Pca2_1 ZrO2 (011) slab in vacuum (8 cation layers), polar axis c, at +1.5% biaxial strain, with 1 × (OH⁻ added on the positive face and H⁺ added on the negative face) per 39 Å² cell | LDA on r2SCAN+rVV10 geometries (remark: not checked against measurements) | surface energy (mean of both faces, relative to the equally strained crystal and free H2O at 0 K): 1.2 J/m² | energy relative to the bulk monoclinic (P21/c) phase without strain and free H2O at 0 K: 449.5 meV per cation | energy of the equally strained crystal that it was cut from relative to the bulk monoclinic (P21/c) phase without strain: 78.7 meV per cation
free-standing (100) slab of monoclinic (P21/c) HfO2 with 6 cation layers, with 1 H2O taken up on each face per 27 Å² cell | HSE06 on r2SCAN+rVV10 geometries (remark: the same calculation in r2SCAN+rVV10 missed its lab check) | surface energy (mean of both faces, relative to the crystal and free H2O at 0 K): 0.8 J/m² | energy change from the bare film (per H2O taken up, negative if favorable): -1.785 eV
a free-standing (010) film of 6 cation layers cut from monoclinic (P21/c) Hf0.5Zr0.5O2, Hf and Zr in alternate planes, 1×2 cell, bare | HSE06 on r2SCAN+rVV10 geometries (remark: not checked against measurements) | surface energy (mean of both faces): 1.4 J/m² | energy relative to the bulk monoclinic (P21/c) phase: 374.0 meV per cation | magnitude of the difference between its faces' vacuum levels: 0.02 eV